DFT results

LAK on r2SCAN geometries predicts that a Ga atom (bonded to 4 O; 3.74 Å from the defect) at an O vacancy holding one H (charge -1; as H on metal; the missing O was bonded to 3 Ga; nearest metals Ga at 1.4 Å, Ga at 1.6 Å, Ga at 2.2 Å, Ga at 3.4 Å and Zn at 3.4 Å) in a-GaZnO (Ga:Zn = 2:1) (remark: such values missed their lab check; a learned potential made the glass; metals trap two of the electrons, and in HSE06 such forms are almost never as stable as charge +1) has a ⁷¹Ga NMR quadrupolar coupling parameter C_Q of 10.0 MHz.
LAK on r2SCAN geometries gives an O atom (bonded to 1 In, 2 Ga and 1 Zn at 1.90 to 2.17 Å) (the lower in coupling of 2 such) in InGaZnO4 (amorphous, low density, 5.53 g/cm³) (pristine structure from quench run 5) (remark: such values missed their lab check; a learned potential made the glass) a ¹⁷O quadrupole coupling C_Q (eQV_zz/h) of -2.26 MHz.
ωB97M-V/SMD//B3LYP-D4 with no outer waters predicts that the aqueous conversion of [Au(CH2N5)(H2O)] (linear, singlet, ligand bound by 1 ring N) to [Au(CH3N5)(OH)] (linear, singlet, ligand bound by 1 ring N, protonated at ring N) (balanced by liquid water; ligand, in any protonation state: 5-aminotetrazolate) (remark: not checked against measurements) has a standard Gibbs energy change at 25 °C of 5.5 kJ/mol.
DFT-HSE06 gives a rhenium atom occupying a gallium lattice site in hexagonal gallium nitride (remark: a further charge may be stable; a charge may not be stable) a max. stable charge state q of 4 e.
ωB97M-V/SMD//B3LYP-D4 gives H3O⁺-promoted acid hydrolysis of the B–O bond of the B(OH)F–OSi(OH)3 cluster in water (model of borosilicate glass) (microsolvated by 3 extra waters, 1 mol/L etchant, associative route) (remark: this method missed its lab check; probably too high, as the hydronium must stay beside the bond) a gas-phase electronic component of the free-energy barrier at 25 °C of -42.4 kJ/mol, a continuum solvation contribution to the Gibbs energy of activation at 25 °C of 24.0 kJ/mol, a ZPE correction to the activation free energy at 25 °C of 14.2 kJ/mol, a thermal contribution to the activation enthalpy (excluding zero-point energy) at 25 °C of -7.2 kJ/mol and an entropy correction (-TΔS) to the Gibbs activation energy at 25 °C of 69.9 kJ/mol.
transition-state theory on r2SCAN+rVV10 predicts that the reaction O-H* + Si3H8 → O-SiH(SiH3)2* + H2 on amorphous SiO2 with 4.1 OH per nm² (1.45 nm² cell, gas at 10 Pa) (remark: this method missed its lab check on sticking probabilities; one patch of a glass that a learned potential made; the slab has a lower form) has an Arrhenius activation energy referenced to the adsorbed state at 250 °C of 1.46 eV, a log₁₀ of the Arrhenius prefactor for the surface reaction starting from the adsorbed state, in s⁻¹, at 250 °C of 11.8, a log10(k/s⁻¹) from the adsorbed state at 250 °C of -2.3, a log kb (base 10, backward reaction, s⁻¹) at 250 °C of -9.5 and a log10 of the reaction probability at 250 °C of -14.3.
DFT-HSE06 gives a Si dangling bond (backed by three C) with added O near the interface of SiO2 on the polar faces of 4H-SiC (0.8 Å into the 4H-SiC from interface 1, the Si face, (0001), of 4H-SiC against SiO2) (remark: one site in one model; a metastable level; a lower structure may be missing; the passivant also bonds to other atoms; the defect moves or rebonds away from this site; this method missed its lab check) a thermodynamic charge-state transition energy (+1/0) measured from the valence band top of 4H-SiC of 0.77 eV.
RPBE//rev-vdW-DF2 predicts that the reaction (Cp)* → CHCHCHCHCH* on Si-terminated C49-TiSi2(021) (axes a < c < b) (remark: not checked against measurements) has a reaction energy with each species adsorbed separately of 0.16 eV.
HISS predicts that an N vacancy near the heterointerface of Al0.25Ga0.75N grown pseudomorphically on GaN(0001) (6.0 Å deep in Al0.25Ga0.75N, from interface 1 (Ga-polar (0001) GaN against Al0.25Ga0.75N), coordinated by 1 Al and 3 Ga) (remark: one site in one model; a metastable level in HSE06; the same calculation in HSE06 missed its lab check) has a Fermi level position above the GaN VBM where the stable charge state changes between +3 and +2 of 1.16 eV and a Fermi level position above the GaN VBM where the stable charge state changes between +2 and +1 of 0.96 eV.
r2SCAN-D4//ωB97X-D3(BJ) predicts that the reaction POBr2(g) + e⁻ → PBr2(g) + O⁻(g) (remark: not checked against measurements) has a minimum energy thermochemically required for the reaction at 0 K of 3.53 eV.
DFT-r2SCAN gives an In atom (bonded to 5 O; 3.75 Å from the defect) at interstitial H (charge -1; as H on metal; nearest metals Zn at 1.7 Å, In at 1.8 Å, Zn at 3.0 Å, In at 3.2 Å and In at 3.3 Å) in a-InZnO (In:Zn = 2:1) (remark: such values missed their lab check, which had only other elements; a learned potential made the glass; usually not the lowest form at this charge) a ¹¹⁵In quadrupolar coupling constant C_Q of 273 MHz and an EFG tensor asymmetry of 0.62.
DFT-PBEsol gives a 4-atom Mo cluster on Rh(111) (lowest heaped or upright form) a minimum Mo-Mo interatomic distance in the cluster of 2.39 angstrom, a shortest adsorbate–Rh(surface) distance of 2.44 angstrom, a net Bader charge of the cluster of 1.57 e, a sum of the Hirshfeld spin moments of the cluster atoms of 0.0 Bohr magnetons and an E_adh (vs. isolated cluster at its as-adsorbed geometry, positive if bound) of 13.02 eV.